First-principles data

| crystal | case | theory | remark | result |
|---|---|---|---|---|
| monoclinic HfO2 (P21/c) | clamped to the polar phase's (101) plane at +1% biaxial strain, in its own lowest orientation | r²SCAN+rVV10 | not checked against measurements; the monoclinic phase is strongly distorted; functionals disagree widely | average clamped static dielectric constant 44.9; static permittivity normal to the film (at fixed strain, with its long axis at about 45° to the film's normal, its twofold axis in the film's plane and the normal within its acute angle) 30.5; lowest principal static dielectric constant at constant strain 16.7; intermediate principal static κ at fixed strain 28.4; maximum principal static dielectric constant, strain-clamped 89.7 |
| hydroxylated β-Ga2O3(010), with 5.8 terminal OH and 5.8 bridging OH per nm², after replacing 11.6 OH per nm² by Br | 1.37 nm² cell | r²SCAN+rVV10 | a rebuilt layer, which a real surface needn't reach | vacuum potential energy step change from the unmodified surface, relative to the deep-slab potential 1.52 eV |
| surface reaction CH3N(C)CH3(ads) + O(ads) → CH3N(C)CH2(ads) + OH(ads) on W(110) | - | optB88-vdW//rev-vdW-DF2 | the same calculation in rev-vdW-DF2 missed its lab check | reaction barrier referenced to the separately adsorbed reactants 1.49 eV |
| amorphous In-Ga-Zn oxide (In:Ga:Zn = 1:1:4) | O atom (of a hydroxyl; neighbours Zn at 2.01 Å (which has 4 O), Zn at 2.12 Å (4 O), In at 2.14 Å (5 O); H at 1.011 Å; 1.01 Å from the defect) at interstitial H (charge +1; as a hydroxyl; nearest metals Zn at 2.3 Å, Zn at 2.4 Å, Zn at 2.4 Å, In at 2.5 Å and Zn at 2.6 Å), 1 eV broadening, energy scale calibrated to ZnO's measured peak | LAK with a full core hole on r²SCAN geometries | not checked against measurements; a learned potential made the glass; includes a lasting rearrangement of the glass | σ_peak (O K-edge absorption, 1st of 2 peaks) 1.59 Mb; O K-edge absorption cross section at the 2nd of 2 peaks 0.44 Mb |
| I in place of one Si atom 4.2 Å below the Si-terminated MnP-type RhSi(011) surface | axes b < a < c | rev-vdW-DF2 | a whole plane shifted sideways, so it may depend on the slab's size | height of I relative to the top atomic plane of the clean surface -4.15 Å; I offset from the lattice site 0.36 Å; closest iodine–rhodium contact distance 2.57 Å; closest iodine–silicon contact distance 2.95 Å; I Bader charge 0.23 e; maximum displacement of the host atoms 0.55 Å |
| N2H4 adsorbed on hydroxylated wurtzite ZnO(10-10), with 3.0 terminal OH, 3.0 bridging OH and 3.0 H2O per nm² | coverage 0.75 per nm², intact | r²SCAN+rVV10 | - | net QTAIM charge of the adsorbate 0.09 e; vacuum level shift upon adsorption -0.30 eV |
| one Na adatom on free-standing monolayer 1H-MoS2 with two S vacancies, one per face at the closest possible separation, under 2% biaxial tensile strain | - | r²SCAN+rVV10 | not checked against measurements | through-sheet diffusion barrier from where the atom lands 4.81 eV |
| unpassivated MgO(100) surface | etch step COF2(g) → COF (on 1 Mg and 1 O) + F (on 2 Mg) (COF2 breaking its C-F bond), 1.41 nm² cell | r²SCAN+rVV10 | not checked against measurements; the product is barely a minimum | reaction energy from separated reactants to product -0.79 eV |
| amorphous Al2O3 with 7.2 F per nm² | ligand transfer F* + SiHCl(CH3)2 → Cl* + SiHF(CH3)2, which hands Cl to a top Al atom (originally bonded to 2 O and 2 F), 1.11 nm² cell | ωB97M-V//r²SCAN+rVV10 | r2SCAN+rVV10 missed its lab check on barriers; one patch of a glass that a learned potential made; the barrier may be largely the molecule's release from another site; the surface is metastable, as it has a lower form | activation energy from the adsorbed state 0.99 eV; TS energy relative to separated reactants 0.07 eV; reverse barrier height referenced to the adsorbed products 0.67 eV |
| gaseous BCl3(NHMe2) | name: trichloro(dimethylamine)boron | r²SCAN-D4//ωB97X-D3(BJ) | not checked against measurements; the ion is at best metastable | VDE of the anionic complex of weakly interacting fragments 2.04 eV |
| decomposition of adsorbed Ti(CH3C(CH3)O) to an adsorbed Ti atom and adsorbed CH3C(CH3)O on the Al-terminated (110) surface of Al3Ti | - | RPBE//rev-vdW-DF2 | this method puts whole depositions too far uphill | reaction energy at infinite separation of the adsorbed species 1.17 eV |
| Hf0.5Zr0.5O2, polar orthorhombic Pca21 structure, O sublattice 1.56% vacant with no charge compensation | (111) film at +2% biaxial strain, one quasi-random Hf16Zr16O63 cell | r²SCAN+rVV10 | - | volume per cation 34.23 Å^3; average anion off-centering along the polar direction, relative to the fluorite sites 0.275 Å; average in-plane normal stress, (σ1 + σ2)/2, tension positive 6.9 GPa |